Formula  System  Method  Remark  Lowest principal value of the force dipole tensor at defect charge q = -1, Fermi level at the top of the valence band (positive when it dilates the crystal) [eV]  P2 (principal elastic dipole components ordered P1 ≤ P2 ≤ P3, positive = expansive), q = -1, EF = E_VBM [eV]  Maximum principal elastic dipole, charge -1, EF − E_VBM = 0 (positive for expansion) [eV]
4H-SiC  substitutional Ru impurity at the Si site, in its lowest form at each charge  DD-r²SCAN  not checked against measurements  5.7  5.7  16.2